Calculated properties

crystal & case & functional & remark & coverage-induced shift of the transition-state energy from its clean-surface value, both relative to the gas phase [eV] \\
\hline
reaction Ru(CH2CHCHCH2)(PhEt)* + O* → Ru(CH2CHCHCH)(PhEt)* + OH* on Ru(10-15) precovered with 5.9 O per nm² & 1.69 nm² cell, PhEt: ethylbenzene & rev-vdW-DF2 & this method missed its lab check on clean surfaces' barriers; the layer rearranges into a higher form than its reference, and a lower one may exist; the search may have missed a lower arrangement of the layer; the clean surface's cell may differ in width & 1.39 \\
the reaction Ni(dmap)2* → Ni(CH3N(CH3)CHCH(CH3)O)(dmap)* + H* on Ni/Si-terminated NiSi(111) precovered with 7.8 Ni per nm² & 1.54 nm² cell, dmap: 1-dimethylamino-2-propoxide & r²SCAN+rVV10//rev-vdW-DF2 & the same calculation in rev-vdW-DF2 missed its lab check on clean surfaces' barriers; the clean surface was searched harder than the layer; it binds differently on the clean surface & 0.65 \\
O$_2$* → 2 O* on MeCp-precovered Rh(111) (1.9 MeCp nm⁻²) & A = 1.57 nm² & r²SCAN+rVV10//rev-vdW-DF2 & the same calculation in rev-vdW-DF2 missed its lab check on clean surfaces' barriers; the slab's lower magnetic state isn't used; the clean surface's value is doubtful; the clean surface's cell may differ in width & -0.22 \\
reaction Ir(hfac)(CO)$_2$* → Ir(hfac)(CO)* + CO* on Ir(211) precovered with 2.2 B per nm² & 1.82 nm² cell, hfac: hexafluoroacetylacetonate & r²SCAN+rVV10//rev-vdW-DF2 & the same calculation in rev-vdW-DF2 missed its lab check on clean surfaces' barriers; it binds differently on the clean surface & 1.24 \\
dissociation of adsorbed WOCl$_4$ into adsorbed WOCl$_3$ and Cl on O-covered, Si-terminated tetragonal WSi$_2$(112) (12.1 O nm⁻²) & A = 1.24 nm² & optB88-vdW//rev-vdW-DF2 & the same calculation in rev-vdW-DF2 missed its lab check on clean surfaces' barriers; the barrier may be far too high, as the path may not begin at the reactant's lowest pose; the surface itself rearranges; the layer rearranges into a higher form than its reference, and a lower one may exist; may include a further rebuilding of the surface; a lower path, on which other bonds change too, may exist; it binds differently on the clean surface; the clean surface's value is doubtful & 2.17 \\
reaction Mo(CH2CHCH2)Cp(CO)2* → Mo(CH2CHCH2)Cp(CO)* + CO* on Mo(321) precovered with 6.6 CO per nm² & A = 1.67 nm² & rev-vdW-DF2 & this method missed its lab check on clean surfaces' barriers; the saddle has no imaginary mode on a rigid slab; the clean surface was searched harder than the layer; the saddle is mainly another motion than the bond's breaking & 1.70 \\
reaction AlH3(N(CH3)3)* → AlH3* + N(CH3)3* on Al/Ni-terminated NiAl(110) precovered with 3.0 Me-amd per nm² & 1.64 nm² cell, Me-amd: N,N'-dimethylacetamidinate & rev-vdW-DF2 & this method missed its lab check on clean surfaces' barriers; getting through the layer probably has a higher barrier; it binds differently on the clean surface; the clean surface's cell may differ in width; the clean surface's value is doubtful & 1.36 \\
the reaction NiCp(NO)* → Ni(NO)* + (Cp)* on Si-terminated NiSi2(111) precovered with 15.6 Si per nm² & 1.15 nm² cell & RPBE//rev-vdW-DF2 & the surface itself rearranges; the clean surface was searched harder than the layer; only an estimate, as no saddle converged & 1.12 \\
the reaction SiH2I2* → SiH2I* + I* on Co/Si-terminated CoSi(100) precovered with 2.6 acac per nm² & 1.56 nm² cell, acac: acetylacetonate & rev-vdW-DF2 & this method missed its lab check on clean surfaces' barriers; the clean surface's cell may differ in width & 1.55 \\
reaction Ni(CH2CHCH2)(Cp)* → Ni(CH2CHCH)(Cp)* + H* on Ni-terminated δ-Ni2Si(100) (axes b < a < c) precovered with 7.6 H per nm² & A = 1.05 nm² & rev-vdW-DF2 & this method missed its lab check on clean surfaces' barriers; the barrier may be too high, as the path starts above the reactants' lowest state; the layer rearranges into a higher form than its reference, and a lower one may exist; it binds differently on the clean surface & 1.89 \\
SiH$_2$I$_2$* → SiHI$_2$* + H* on Ru/Si-terminated RuSi(110) (CsCl-type) with 14.4 Si per nm² already adsorbed & A = 0.97 nm² & rev-vdW-DF2 & this method missed its lab check on clean surfaces' barriers; the surface itself rearranges; it binds differently on the clean surface; the clean surface's value is doubtful & 1.62 \\
the reaction SiH2Cl2* → SiH2Cl* + Cl* on Si-terminated CoSi2(111) precovered with 1.3 iPr-amd per nm² & 1.49 nm² cell, iPr-amd: N,N'-diisopropylacetamidinate & r²SCAN+rVV10//rev-vdW-DF2 & the same calculation in rev-vdW-DF2 missed its lab check on clean surfaces' barriers; the clean surface was searched harder than the layer; the clean surface's cell may differ in width & 0.07 \\
transfer of one chlorine atom from AlCl₃* to the surface, leaving AlCl₂*, on F-modified RhAl(110) (Al/Rh-terminated, 11.9 preadsorbed F/nm²) & 1.01 nm² of surface per periodic cell & r²SCAN+rVV10//rev-vdW-DF2 & the same calculation in rev-vdW-DF2 missed its lab check on clean surfaces' barriers; the surface itself rearranges; counts from the reactant's rearranged layer; may include a further rebuilding of the surface; it binds differently on the clean surface & 0.25 \\
reaction Ru(dmbd)(CO)3* → Ru(CH3C(CH2)C(CH2)CH2)(CO)3* + H* on Al-terminated RuAl(100) precovered with 4.3 C2H5 per nm² & 1.61 nm² cell, dmbd: 2,3-dimethylbutadiene & RPBE//rev-vdW-DF2 & it binds differently on the clean surface & 2.93 \\
decomposition of surface-bound SiHCl$_3$ to surface-bound SiCl$_3$ and H on Si-terminated PtSi(011) (b < a < c) bearing an Si precoverage of 15.8 per nm² & A = 1.58 nm² & r²SCAN+rVV10//rev-vdW-DF2 & the same calculation in rev-vdW-DF2 missed its lab check on clean surfaces' barriers; the saddle has no imaginary mode on a rigid slab; the search may have missed a lower arrangement of the layer; the clean surface was searched harder than the layer; it binds differently on the clean surface & 0.35 \\
reaction HCl* → Cl* + H* on Si-terminated MnP-type RhSi(011) (axes b < a < c) precovered with 8.8 Cl per nm² & A = 1.58 nm² & r²SCAN+rVV10//rev-vdW-DF2 & the same calculation in rev-vdW-DF2 missed its lab check on clean surfaces' barriers; the saddle has no imaginary mode on a rigid slab; it binds differently on the clean surface & 0.45 \\